Relaxed structures from a DFT study of these cases:
- bis(cyclopentadienyl)dimethylhafnium adsorbed on a full inhibitor layer of 3-hexyne (bound by hexyne → C6H9* + ½ H2; 2.7 per nm²) on bare Cu(111)
- the reaction HfCp2Me2 → Hf(C5H5)2Me* + Me* (HfCp2Me2 = bis(cyclopentadienyl)dimethylhafnium) at a full inhibitor layer of 3-hexyne (bound by hexyne → C6H9* + ½ H2; 2.7 per nm²) on bare Cu(111)
- the reaction HfCp2Me2 → HfC11H13* + CH3* (HfCp2Me2 = bis(cyclopentadienyl)dimethylhafnium) at a full inhibitor layer of 3-hexyne (bound by hexyne → C6H9* + ½ H2; 2.7 per nm²) on bare Cu(111)
- bis(cyclopentadienyl)dimethylhafnium adsorbed on a full inhibitor layer of 3-hexyne (bound by hexyne → C6H9* + ½ H2; 2.7 per nm²), less one molecule per cell, on bare Cu(111)

They can include metastable forms and reference structures, such as a clean host or a free molecule. Learned potentials proposed many of the starting structures, and made any amorphous part.

A slab (C30Cu108H43Hf), relaxed in r2SCAN+rVV10 with the first 54 atoms held:
182
Lattice="13.0813 0 0 -6.5407 11.3288 0 0 0 27.5" pbc="T T F"
Cu 2.907 0 6
Cu 7.267 0 6
Cu 11.628 0 6
Cu 0.727 1.259 6
Cu 5.087 1.259 6
Cu 9.448 1.259 6
Cu -1.454 2.518 6
Cu 2.907 2.518 6
Cu 7.267 2.518 6
Cu 0.727 3.776 6
Cu 5.087 3.776 6
Cu 9.448 3.776 6
Cu -1.454 5.035 6
Cu 2.907 5.035 6
Cu 7.267 5.035 6
Cu -3.634 6.294 6
Cu 0.727 6.294 6
Cu 5.087 6.294 6
Cu -1.454 7.553 6
Cu 2.907 7.553 6
Cu 7.267 7.553 6
Cu -3.634 8.811 6
Cu 0.727 8.811 6
Cu 5.087 8.811 6
Cu -5.814 10.07 6
Cu -1.453 10.07 6
Cu 2.907 10.07 6
Cu 1.454 0 8.055
Cu 5.814 0 8.055
Cu 10.174 0 8.055
Cu -0.727 1.259 8.055
Cu 3.634 1.259 8.055
Cu 7.994 1.259 8.055
Cu 1.454 2.518 8.055
Cu 5.814 2.518 8.055
Cu 10.174 2.518 8.055
Cu -0.727 3.776 8.055
Cu 3.634 3.776 8.055
Cu 7.994 3.776 8.055
Cu -2.907 5.035 8.055
Cu 1.454 5.035 8.055
Cu 5.814 5.035 8.055
Cu -0.727 6.294 8.055
Cu 3.634 6.294 8.055
Cu 7.994 6.294 8.055
Cu -2.907 7.553 8.055
Cu 1.454 7.553 8.055
Cu 5.814 7.553 8.055
Cu -5.087 8.811 8.055
Cu -0.727 8.811 8.055
Cu 3.634 8.811 8.055
Cu -2.907 10.07 8.055
Cu 1.454 10.07 8.055
Cu 5.814 10.07 8.055
Cu 2.178 1.226 10.108
Cu 6.525 1.249 10.129
Cu 10.887 1.236 10.078
Cu 0.002 2.514 10.121
Cu 4.358 2.5 10.095
Cu 8.721 2.503 10.083
Cu -2.17 3.773 10.113
Cu 2.155 3.756 10.086
Cu 6.531 3.792 10.096
Cu -0.005 5.017 10.145
Cu 4.319 5.044 10.128
Cu 8.698 5.02 10.105
Cu -2.174 6.257 10.094
Cu 2.17 6.287 10.077
Cu 6.516 6.292 10.101
Cu 0.007 7.528 10.096
Cu 4.372 7.543 10.134
Cu 8.715 7.538 10.083
Cu -2.173 8.813 10.078
Cu 2.179 8.818 10.075
Cu 6.535 8.782 10.126
Cu 4.372 10.035 10.125
Cu -4.351 10.068 10.096
Cu -0.022 10.085 10.117
Cu -2.171 11.326 10.106
Cu 2.143 11.325 10.123
Cu 6.524 11.308 10.077
Cu 0.726 1.187 12.124
Cu 9.444 1.258 12.13
Cu 11.603 2.445 12.109
Cu 2.886 2.495 12.094
Cu 7.276 2.575 12.091
Cu 5.052 3.785 12.094
Cu 9.428 3.761 12.112
Cu -3.598 6.262 12.105
Cu -1.459 7.543 12.067
Cu 2.884 7.583 12.084
Cu -3.625 8.776 12.099
Cu 0.738 8.817 12.08
Cu -5.777 10.078 12.088
Cu 2.902 10.079 12.122
Cu 5.086 11.307 12.129
Cu 5.077 1.362 12.213
Cu -1.47 5.001 12.246
Cu 2.797 5.006 12.162
Cu 7.228 5.076 12.189
Cu 4.964 6.226 12.237
Cu 0.742 6.383 12.179
Cu 7.382 7.545 12.17
Cu -1.495 9.975 12.195
Cu -3.584 11.31 12.198
Cu 7.27 0.003 12.25
Cu 0.701 3.63 12.256
Cu 5.103 8.815 12.265
C 5.73 0.124 13.737
C 1.366 5.069 13.669
C 6.587 6.357 13.667
C 5.685 7.381 13.727
C -2.156 11.324 13.685
C 0.028 4.923 13.766
C -1.207 5.068 14.371
C 5.312 8.527 14.407
C 0.403 11.313 14.377
H 7.513 0.882 14.599
H -1.745 4.16 14.637
H 3.301 5 14.614
H 4.258 8.691 14.622
H 7.938 5.069 14.745
H -1.125 7.203 14.651
H 11.081 0.807 14.822
H 0.244 9.197 14.754
H 7.323 9.164 14.821
H -4.011 11.198 14.785
H 3.332 2.244 14.897
C 2.255 5.148 14.902
H 2.331 7.307 14.889
C 3.581 0.101 14.979
H 5.637 4.096 15.006
C 7.076 5.709 14.959
H -2.709 6.491 14.976
H 9.318 2.786 15.096
C -1.633 6.331 15.072
H 1.838 9.888 15.112
C 0.763 10.074 15.15
H 6.101 10.408 15.094
C 6.308 9.34 15.186
H -0.011 2.338 15.251
C 10.377 0.909 15.637
C 3.696 1.488 15.602
H 1.996 4.332 15.585
C 2.108 6.499 15.594
H 7.43 6.512 15.62
C 5.998 4.895 15.663
H -2.581 10.666 15.671
H 4.736 1.724 15.838
C 9.444 1.958 15.781
H 5.148 5.525 15.933
H 1.089 6.651 15.956
H -1.404 6.277 16.144
H 0.488 10.199 16.204
C 0.071 2.355 16.33
H 6.277 9.076 16.252
H 2.792 6.578 16.442
H 3.099 1.558 16.513
H 6.391 4.441 16.575
C 10.227 0.037 16.744
H -0.083 4.521 16.817
H 0.313 0.2 16.851
H 9.944 4.691 16.864
H 4.26 10.47 16.93
C 8.698 1.722 16.963
C 0.249 1.228 17.174
C 0.058 3.506 17.153
H 7.917 2.357 17.353
C 9.174 0.533 17.552
Hf 11.077 2.169 17.699
C 10.235 4.247 17.822
H -2.195 4.962 18.332
H 9.312 4.165 18.411
H 8.818 0.09 18.468
C 0.344 1.686 18.506
C 0.217 3.093 18.493
H 0.459 1.07 19.384
H 0.201 3.735 19.36
C 10.709 1.637 19.847
H 10.938 0.595 20.096
H 9.657 1.799 20.105
H 11.312 2.262 20.513

A slab (C30Cu108H43Hf), relaxed in r2SCAN+rVV10 with the first 54 atoms held:
182
Lattice="13.0813 0 0 -6.5407 11.3288 0 0 0 27.5" pbc="T T F"
Cu 2.907 0 6
Cu 7.267 0 6
Cu 11.628 0 6
Cu 0.727 1.259 6
Cu 5.087 1.259 6
Cu 9.448 1.259 6
Cu -1.454 2.518 6
Cu 2.907 2.518 6
Cu 7.267 2.518 6
Cu 0.727 3.776 6
Cu 5.087 3.776 6
Cu 9.448 3.776 6
Cu -1.454 5.035 6
Cu 2.907 5.035 6
Cu 7.267 5.035 6
Cu -3.634 6.294 6
Cu 0.727 6.294 6
Cu 5.087 6.294 6
Cu -1.454 7.553 6
Cu 2.907 7.553 6
Cu 7.267 7.553 6
Cu -3.634 8.811 6
Cu 0.727 8.811 6
Cu 5.087 8.811 6
Cu -5.814 10.07 6
Cu -1.453 10.07 6
Cu 2.907 10.07 6
Cu 1.454 0 8.055
Cu 5.814 0 8.055
Cu 10.174 0 8.055
Cu -0.727 1.259 8.055
Cu 3.634 1.259 8.055
Cu 7.994 1.259 8.055
Cu 1.454 2.518 8.055
Cu 5.814 2.518 8.055
Cu 10.174 2.518 8.055
Cu -0.727 3.776 8.055
Cu 3.634 3.776 8.055
Cu 7.994 3.776 8.055
Cu -2.907 5.035 8.055
Cu 1.454 5.035 8.055
Cu 5.814 5.035 8.055
Cu -0.727 6.294 8.055
Cu 3.634 6.294 8.055
Cu 7.994 6.294 8.055
Cu -2.907 7.553 8.055
Cu 1.454 7.553 8.055
Cu 5.814 7.553 8.055
Cu -5.087 8.811 8.055
Cu -0.727 8.811 8.055
Cu 3.634 8.811 8.055
Cu -2.907 10.07 8.055
Cu 1.454 10.07 8.055
Cu 5.814 10.07 8.055
Cu 4.367 0.001 10.102
Cu 2.196 1.23 10.107
Cu 6.52 1.245 10.124
Cu 10.897 1.242 10.077
Cu 0.019 2.507 10.109
Cu 4.38 2.535 10.132
Cu 8.731 2.502 10.081
Cu -2.152 3.776 10.111
Cu 2.165 3.763 10.09
Cu 6.534 3.774 10.075
Cu 4.318 5.041 10.128
Cu 8.704 5.017 10.105
Cu -2.169 6.258 10.092
Cu 2.172 6.291 10.088
Cu 6.528 6.278 10.137
Cu 0.003 7.528 10.105
Cu 4.357 7.53 10.116
Cu 8.692 7.53 10.112
Cu -2.192 8.8 10.077
Cu 2.167 8.818 10.074
Cu 6.54 8.775 10.108
Cu -4.354 10.068 10.109
Cu -0.028 10.08 10.111
Cu 4.351 10.062 10.076
Cu 2.142 11.323 10.126
Cu 6.534 11.302 10.073
Cu 0.001 5.024 10.152
Cu 0.755 1.168 12.106
Cu 9.469 1.246 12.129
Cu 11.64 2.442 12.091
Cu 2.91 2.512 12.093
Cu 7.306 2.516 12.073
Cu 9.484 3.737 12.103
Cu -3.596 6.252 12.097
Cu -1.467 7.533 12.083
Cu 2.875 7.621 12.112
Cu -3.665 8.754 12.112
Cu 0.722 8.82 12.084
Cu 5.048 8.849 12.104
Cu -5.802 10.052 12.111
Cu 2.9 10.084 12.129
Cu 5.101 11.296 12.109
Cu 5.082 1.393 12.225
Cu 0.72 3.614 12.229
Cu 5.113 3.875 12.179
Cu 2.804 5.034 12.179
Cu 7.358 4.961 12.173
Cu 0.752 6.395 12.197
Cu 4.952 6.35 12.224
Cu 7.253 7.552 12.248
Cu -1.517 9.955 12.159
Cu -3.577 11.312 12.21
Cu 0.728 11.32 12.245
Cu -1.452 5.02 12.276
C 5.755 0.201 13.689
C 0.048 4.804 13.707
C 1.392 5.061 13.678
C 5.943 5.073 13.671
C 6.326 6.375 13.723
C -2.12 11.231 13.66
H 11.098 1.787 14.368
C -1.109 4.999 14.442
C 6.98 7.409 14.369
C 0.391 11.314 14.384
H 6.419 8.323 14.547
H 7.58 0.833 14.587
H -1.772 4.156 14.616
H 0.392 0.04 14.727
H 7.435 3.038 14.709
H 3.284 6.906 14.667
H 9.683 0.821 14.77
H 4.97 3.498 14.78
H 8.777 6.338 14.837
H 0.041 9.233 14.772
H -3.884 10.794 14.82
H 3.032 4.434 14.92
H -0.795 7.081 14.879
C 5.694 4.298 14.957
C 2.153 5.077 14.998
C -2.86 11.137 14.986
H 3.174 1.898 15.147
H 4.922 9.824 15.069
C 10.366 1.595 15.163
C 8.21 7.196 15.207
H -4.217 8.071 15.176
H 1.667 9.78 15.192
C 0.614 10.065 15.189
H 9.77 2.501 15.311
H 0.021 2.603 15.35
C -1.263 6.202 15.33
C 2.591 6.482 15.401
C 6.986 3.674 15.479
H -2.31 6.433 15.522
H 1.735 7.158 15.47
H -2.359 10.363 15.584
C 0.389 0.449 15.731
C 3.667 1.127 15.747
H 7.721 4.439 15.737
H 5.268 4.971 15.71
H 1.515 4.646 15.781
H 4.687 1.458 15.962
H 3.464 9.445 15.979
C 0.179 1.804 16.058
C 4.497 9.786 16.085
H 0.295 10.206 16.232
H -0.776 6.025 16.298
H 7.939 7.007 16.255
H 6.789 3.065 16.365
H 3.097 6.465 16.371
H 5.034 8.998 16.625
H 3.12 1.032 16.687
Hf 11.258 0.532 16.92
C -5.985 11.053 16.934
H 8.092 0.856 16.958
H 7.27 9.991 17.013
C 0.178 1.918 17.466
C 8.867 0.801 17.708
H 9.454 2.935 17.946
C 0.42 0.628 18.01
H 0.037 2.83 18.028
H 2.487 9.95 18.114
C 9.589 1.902 18.229
C 2.822 10.955 18.31
H 0.487 0.383 19.06
C 10.532 1.407 19.153
C 3.867 11.325 19.192
H 11.237 1.998 19.717
H 4.452 10.652 19.801

A slab (C30Cu108H43Hf), relaxed in r2SCAN+rVV10 with the first 54 atoms held:
182
Lattice="13.0813 0 0 -6.5407 11.3288 0 0 0 27.5" pbc="T T F"
Cu 2.907 0 6
Cu 7.267 0 6
Cu 11.628 0 6
Cu 0.727 1.259 6
Cu 5.087 1.259 6
Cu 9.448 1.259 6
Cu -1.454 2.518 6
Cu 2.907 2.518 6
Cu 7.267 2.518 6
Cu 0.727 3.776 6
Cu 5.087 3.776 6
Cu 9.448 3.776 6
Cu -1.454 5.035 6
Cu 2.907 5.035 6
Cu 7.267 5.035 6
Cu -3.634 6.294 6
Cu 0.727 6.294 6
Cu 5.087 6.294 6
Cu -1.454 7.553 6
Cu 2.907 7.553 6
Cu 7.267 7.553 6
Cu -3.634 8.811 6
Cu 0.727 8.811 6
Cu 5.087 8.811 6
Cu -5.814 10.07 6
Cu -1.453 10.07 6
Cu 2.907 10.07 6
Cu 1.454 0 8.055
Cu 5.814 0 8.055
Cu 10.174 0 8.055
Cu -0.727 1.259 8.055
Cu 3.634 1.259 8.055
Cu 7.994 1.259 8.055
Cu 1.454 2.518 8.055
Cu 5.814 2.518 8.055
Cu 10.174 2.518 8.055
Cu -0.727 3.776 8.055
Cu 3.634 3.776 8.055
Cu 7.994 3.776 8.055
Cu -2.907 5.035 8.055
Cu 1.454 5.035 8.055
Cu 5.814 5.035 8.055
Cu -0.727 6.294 8.055
Cu 3.634 6.294 8.055
Cu 7.994 6.294 8.055
Cu -2.907 7.553 8.055
Cu 1.454 7.553 8.055
Cu 5.814 7.553 8.055
Cu -5.087 8.811 8.055
Cu -0.727 8.811 8.055
Cu 3.634 8.811 8.055
Cu -2.907 10.07 8.055
Cu 1.454 10.07 8.055
Cu 5.814 10.07 8.055
Cu 2.189 1.223 10.112
Cu 6.524 1.246 10.113
Cu 10.888 1.234 10.089
Cu -0.016 2.488 10.078
Cu 4.355 2.505 10.092
Cu 8.712 2.495 10.079
Cu 10.888 3.749 10.07
Cu 2.168 3.752 10.062
Cu 6.53 3.797 10.094
Cu 0.005 5.027 10.107
Cu 8.697 5.026 10.099
Cu 4.35 5.055 10.097
Cu -2.172 6.289 10.095
Cu 2.168 6.284 10.092
Cu 6.512 6.305 10.102
Cu 0.001 7.541 10.136
Cu 8.714 7.544 10.085
Cu -2.146 8.79 10.13
Cu 2.173 8.812 10.09
Cu 6.537 8.787 10.12
Cu 4.373 10.035 10.119
Cu -4.339 10.066 10.092
Cu -2.165 11.314 10.095
Cu 2.144 11.321 10.117
Cu 6.531 11.307 10.083
Cu 4.336 7.553 10.182
Cu 0.001 10.061 10.183
Cu 0.731 1.222 12.122
Cu 9.452 1.265 12.126
Cu 2.865 2.521 12.118
Cu 11.618 2.467 12.124
Cu 7.28 2.591 12.074
Cu 0.713 3.684 12.1
Cu 5.061 3.801 12.096
Cu 9.419 3.767 12.1
Cu -1.48 4.943 12.064
Cu 2.866 4.96 12.089
Cu -3.611 6.262 12.095
Cu -3.623 8.789 12.098
Cu -5.769 10.095 12.085
Cu 2.927 10.1 12.107
Cu 5.096 11.322 12.135
Cu 5.052 1.385 12.166
Cu 7.221 5.092 12.192
Cu 0.712 6.13 12.198
Cu -1.467 7.495 12.24
Cu 2.797 7.538 12.18
Cu 7.382 7.556 12.172
Cu 0.766 8.855 12.205
Cu -1.483 10.017 12.214
Cu -3.58 11.316 12.206
Cu 7.283 0.054 12.265
Cu 4.949 6.25 12.254
Cu 5.105 8.828 12.254
C 4.422 0.075 13.693
C 5.764 0.21 13.735
C 6.565 6.357 13.676
C 5.723 7.432 13.717
C 1.294 7.477 13.72
C -0.036 7.252 13.777
H 11.442 2.726 14.274
C 6.987 0.353 14.363
H -1.732 6.19 14.438
C -1.277 7.174 14.369
C 5.409 8.601 14.388
H 7.333 1.376 14.506
H -0.894 4.312 14.533
H 4.367 8.816 14.601
H 5.839 3.868 14.731
H 10.41 4.097 14.718
H 2.992 6.668 14.744
H 2.55 0.251 14.754
H 7.433 9.25 14.754
C -1.687 3.646 14.889
H 7.938 5.207 14.866
C 3.62 0.268 14.979
H 0.469 1.292 14.978
C 6.966 5.696 14.991
C 2.149 7.33 14.972
H 0.701 9.647 15
H 3.763 2.424 15.058
H -2.932 8.338 15.09
H -1.381 9.181 15.137
H 6.199 10.46 15.121
H 9.436 1.68 15.201
H 2.589 8.309 15.179
C 6.427 9.392 15.161
H 2.147 10.644 15.169
H 1.239 3.805 15.331
C -1.862 8.216 15.275
C 1.059 10.642 15.256
C 5.937 4.675 15.464
H 4.952 5.136 15.578
H -2.728 10.74 15.633
C 3.983 1.562 15.696
H 7.087 6.482 15.748
H 5.046 1.587 15.943
C 0.62 1.766 15.941
H 0.884 5.908 16.009
C 1.014 3.112 16.129
C 1.41 6.842 16.208
H 6.439 9.083 16.215
C 9.618 1.748 16.266
H -1.738 7.906 16.321
H 0.81 10.85 16.306
H 6.225 4.237 16.423
H 0.669 7.571 16.543
H 3.408 1.667 16.618
H 4.288 11.257 16.666
H 8.649 3.672 16.812
C 10.375 0.837 17.033
Hf -1.352 2.917 16.977
H 2.112 6.672 17.028
C 9.203 2.796 17.116
C 0.446 1.181 17.213
H 0.148 0.162 17.409
C 1.065 3.366 17.515
H -0.801 5.612 17.593
H -2.509 5.316 17.936
H 1.32 4.304 17.982
C -1.503 4.893 18.028
C 0.699 2.174 18.19
C 10.427 1.325 18.366
C 9.693 2.532 18.414
H -1.275 4.845 19.1
H 10.928 0.853 19.198
H 0.638 2.044 19.261
H 9.561 3.161 19.281

A slab (C30Cu108H43Hf), relaxed in r2SCAN+rVV10 with the first 54 atoms held:
182
Lattice="13.0813 0 0 -6.5407 11.3288 0 0 0 27.5" pbc="T T F"
Cu 2.907 0 6
Cu 7.267 0 6
Cu 11.628 0 6
Cu 0.727 1.259 6
Cu 5.087 1.259 6
Cu 9.448 1.259 6
Cu -1.454 2.518 6
Cu 2.907 2.518 6
Cu 7.267 2.518 6
Cu 0.727 3.776 6
Cu 5.087 3.776 6
Cu 9.448 3.776 6
Cu -1.454 5.035 6
Cu 2.907 5.035 6
Cu 7.267 5.035 6
Cu -3.634 6.294 6
Cu 0.727 6.294 6
Cu 5.087 6.294 6
Cu -1.454 7.553 6
Cu 2.907 7.553 6
Cu 7.267 7.553 6
Cu -3.634 8.811 6
Cu 0.727 8.811 6
Cu 5.087 8.811 6
Cu -5.814 10.07 6
Cu -1.453 10.07 6
Cu 2.907 10.07 6
Cu 1.454 0 8.055
Cu 5.814 0 8.055
Cu 10.174 0 8.055
Cu -0.727 1.259 8.055
Cu 3.634 1.259 8.055
Cu 7.994 1.259 8.055
Cu 1.454 2.518 8.055
Cu 5.814 2.518 8.055
Cu 10.174 2.518 8.055
Cu -0.727 3.776 8.055
Cu 3.634 3.776 8.055
Cu 7.994 3.776 8.055
Cu -2.907 5.035 8.055
Cu 1.454 5.035 8.055
Cu 5.814 5.035 8.055
Cu -0.727 6.294 8.055
Cu 3.634 6.294 8.055
Cu 7.994 6.294 8.055
Cu -2.907 7.553 8.055
Cu 1.454 7.553 8.055
Cu 5.814 7.553 8.055
Cu -5.087 8.811 8.055
Cu -0.727 8.811 8.055
Cu 3.634 8.811 8.055
Cu -2.907 10.07 8.055
Cu 1.454 10.07 8.055
Cu 5.814 10.07 8.055
Cu 2.179 1.227 10.106
Cu 6.526 1.249 10.129
Cu 10.888 1.237 10.077
Cu 0.003 2.515 10.12
Cu 4.359 2.501 10.094
Cu 8.722 2.504 10.082
Cu -2.17 3.775 10.113
Cu 2.155 3.756 10.085
Cu 6.532 3.793 10.095
Cu -0.006 5.018 10.146
Cu 4.32 5.045 10.127
Cu 8.698 5.022 10.105
Cu -2.173 6.258 10.094
Cu 2.17 6.287 10.076
Cu 6.517 6.293 10.1
Cu 0.007 7.528 10.096
Cu 4.373 7.544 10.132
Cu 8.716 7.539 10.082
Cu -2.172 8.814 10.079
Cu 2.18 8.819 10.074
Cu 6.535 8.783 10.125
Cu 4.373 10.036 10.125
Cu -4.349 10.069 10.097
Cu -0.02 10.086 10.117
Cu -2.17 11.326 10.106
Cu 2.143 11.326 10.123
Cu 6.525 11.309 10.077
Cu 0.727 1.188 12.122
Cu 9.444 1.26 12.129
Cu 11.604 2.445 12.107
Cu 2.887 2.495 12.092
Cu 7.277 2.576 12.089
Cu 5.054 3.785 12.094
Cu 9.428 3.761 12.113
Cu -3.598 6.262 12.103
Cu -1.457 7.543 12.069
Cu 2.884 7.583 12.081
Cu -3.623 8.776 12.099
Cu 0.739 8.816 12.081
Cu -5.775 10.079 12.087
Cu 2.903 10.079 12.119
Cu 5.086 11.308 12.128
Cu 5.077 1.362 12.212
Cu 2.799 5.005 12.16
Cu 7.228 5.077 12.188
Cu 4.965 6.226 12.237
Cu 0.741 6.381 12.18
Cu 7.382 7.547 12.168
Cu -1.491 9.976 12.196
Cu -3.583 11.31 12.199
Cu 7.272 0.002 12.252
Cu 0.702 3.631 12.254
Cu -1.47 5.002 12.25
Cu 5.103 8.815 12.263
C 5.732 0.121 13.735
C 1.369 5.066 13.669
C 6.591 6.36 13.668
C 5.687 7.382 13.728
C -2.153 11.326 13.686
C 0.031 4.926 13.769
C -1.205 5.07 14.371
C 5.312 8.531 14.401
C 0.407 11.312 14.373
H 7.517 0.882 14.595
H -1.743 4.162 14.636
H 3.306 4.988 14.607
H -1.129 7.206 14.647
H 4.259 8.694 14.617
H 11.056 0.853 14.82
H 7.976 5.116 14.752
H 0.255 9.197 14.751
H 7.323 9.177 14.808
H -4.006 11.204 14.793
H 3.36 2.246 14.912
C 2.262 5.146 14.899
H 2.348 7.305 14.871
C 3.589 0.1 14.984
H 5.71 4.058 14.984
C 7.089 5.723 14.962
H -2.704 6.487 15.001
C -1.625 6.332 15.079
H 1.842 9.897 15.125
H 6.095 10.415 15.086
H 9.273 2.805 15.156
C 6.308 9.348 15.178
C 0.766 10.076 15.152
H -0.01 2.33 15.257
C 10.366 0.935 15.65
C 3.715 1.483 15.613
H 2 4.336 15.587
C 6.035 4.865 15.649
C 2.127 6.502 15.582
H 7.406 6.534 15.632
H -2.575 10.659 15.67
C 9.42 1.967 15.824
H 4.757 1.708 15.854
H 5.159 5.461 15.914
H 1.112 6.662 15.952
H -1.376 6.283 16.146
H 6.283 9.083 16.243
H 0.478 10.201 16.204
C 0.074 2.351 16.337
H 2.819 6.582 16.425
H 3.118 1.554 16.524
H 6.437 4.42 16.562
C 10.243 0.042 16.744
H -0.081 4.518 16.817
H 0.317 0.197 16.863
H 9.973 4.701 16.872
H 4.29 10.479 16.906
C 8.696 1.704 17.014
C 0.253 1.225 17.183
C 0.062 3.504 17.155
H 7.914 2.322 17.427
C 9.196 0.511 17.575
Hf 11.082 2.17 17.716
C 10.244 4.25 17.832
H 9.311 4.172 18.406
H -2.189 4.958 18.357
H 8.861 0.05 18.49
C 0.35 1.688 18.514
C 0.223 3.095 18.497
H 0.467 1.075 19.393
H 0.209 3.74 19.362
C 10.718 1.65 19.867
H 10.958 0.612 20.124
H 9.665 1.804 20.125
H 11.316 2.286 20.528

A slab (C18Cu108H27), relaxed in r2SCAN+rVV10 with the first 54 atoms held:
153
Lattice="13.0813 0 0 -6.5407 11.3288 0 0 0 25" pbc="T T F"
Cu 2.907 0 6
Cu 7.267 0 6
Cu 11.628 0 6
Cu 0.727 1.259 6
Cu 5.087 1.259 6
Cu 9.448 1.259 6
Cu -1.454 2.518 6
Cu 2.907 2.518 6
Cu 7.267 2.518 6
Cu 0.727 3.776 6
Cu 5.087 3.776 6
Cu 9.448 3.776 6
Cu -1.454 5.035 6
Cu 2.907 5.035 6
Cu 7.267 5.035 6
Cu -3.634 6.294 6
Cu 0.727 6.294 6
Cu 5.087 6.294 6
Cu -1.454 7.553 6
Cu 2.907 7.553 6
Cu 7.267 7.553 6
Cu -3.634 8.811 6
Cu 0.727 8.811 6
Cu 5.087 8.811 6
Cu -5.814 10.07 6
Cu -1.453 10.07 6
Cu 2.907 10.07 6
Cu 1.454 0 8.056
Cu 5.814 0 8.056
Cu 10.174 0 8.056
Cu -0.727 1.259 8.056
Cu 3.634 1.259 8.056
Cu 7.994 1.259 8.056
Cu 1.454 2.518 8.056
Cu 5.814 2.518 8.056
Cu 10.174 2.518 8.056
Cu -0.727 3.776 8.056
Cu 3.634 3.776 8.056
Cu 7.994 3.776 8.056
Cu -2.907 5.035 8.056
Cu 1.454 5.035 8.056
Cu 5.814 5.035 8.056
Cu -0.727 6.294 8.056
Cu 3.634 6.294 8.056
Cu 7.994 6.294 8.056
Cu -2.907 7.553 8.056
Cu 1.454 7.553 8.056
Cu 5.814 7.553 8.056
Cu -5.087 8.811 8.056
Cu -0.727 8.811 8.056
Cu 3.634 8.811 8.056
Cu -2.907 10.07 8.056
Cu 1.454 10.07 8.056
Cu 5.814 10.07 8.056
Cu 2.197 1.227 10.1
Cu 6.533 1.237 10.125
Cu 10.905 1.265 10.115
Cu -0.014 2.509 10.128
Cu 4.373 2.498 10.091
Cu 8.721 2.499 10.077
Cu -2.173 3.762 10.129
Cu 2.157 3.751 10.09
Cu 6.538 3.796 10.097
Cu -0.018 4.998 10.107
Cu 4.35 5.045 10.09
Cu 8.695 5.033 10.096
Cu -2.189 6.267 10.09
Cu 2.145 6.27 10.098
Cu 6.515 6.305 10.107
Cu -0.007 7.517 10.097
Cu 4.359 7.546 10.13
Cu 8.7 7.551 10.088
Cu -2.17 8.805 10.088
Cu 2.175 8.807 10.08
Cu 6.525 8.789 10.129
Cu 4.365 10.04 10.116
Cu -4.346 10.07 10.096
Cu -0.01 10.07 10.132
Cu -2.16 11.319 10.106
Cu 2.151 11.317 10.115
Cu 6.525 11.316 10.077
Cu 0.774 1.197 12.086
Cu 9.443 1.253 12.114
Cu 2.92 2.502 12.1
Cu 7.274 2.575 12.079
Cu 5.069 3.785 12.097
Cu 9.388 3.787 12.087
Cu 2.886 5.002 12.096
Cu -3.634 6.293 12.11
Cu -1.474 7.537 12.111
Cu 2.833 7.517 12.091
Cu 0.727 8.744 12.094
Cu -3.627 8.786 12.109
Cu -5.774 10.09 12.086
Cu 2.893 10.052 12.114
Cu 5.087 11.312 12.115
Cu 5.089 1.358 12.211
Cu 0.806 3.701 12.207
Cu -1.531 5.083 12.202
Cu 7.223 5.098 12.196
Cu 0.675 6.218 12.198
Cu 4.975 6.237 12.214
Cu 7.355 7.576 12.202
Cu -1.475 9.963 12.2
Cu -3.556 11.307 12.202
Cu 0.746 11.317 12.25
Cu 11.608 2.483 12.252
Cu 5.071 8.819 12.254
C 5.787 0.184 13.743
C -0.591 3.716 13.74
C -0.06 4.956 13.69
C 6.523 6.36 13.682
C 5.687 7.425 13.734
C -2.087 11.287 13.69
C 7.008 0.116 14.382
C -1.263 2.685 14.371
C 5.169 8.53 14.383
H 7.539 1.051 14.553
H -0.695 1.78 14.585
H 4.098 8.544 14.578
H 10.003 3.765 14.788
H 5.364 4.117 14.849
H 7.723 4.959 14.801
H 0.704 6.663 14.765
H 7.056 9.462 14.829
H -3.908 10.964 14.798
H 3.123 2.1 14.856
H 2.439 4.859 14.892
H 0.397 9.348 14.861
C 3.645 0.005 14.981
C 0.421 5.627 14.971
C 6.89 5.643 14.978
H 9.904 2.03 15.112
H 5.65 10.488 15.146
C 10.559 2.903 15.166
C 6.026 9.463 15.196
H 1.966 10.109 15.163
C 0.885 10.261 15.211
C 3.585 1.409 15.57
C 1.598 4.886 15.594
C 5.707 4.877 15.559
H -0.429 5.657 15.665
H 7.238 6.4 15.692
H -2.422 10.644 15.692
H 4.587 1.783 15.793
H 1.33 3.856 15.837
H 4.867 5.547 15.759
H 10.796 3.084 16.223
H 6.034 9.155 16.249
H 0.612 10.417 16.262
H 2.997 1.421 16.489
H 5.984 4.378 16.491
H 1.93 5.381 16.51
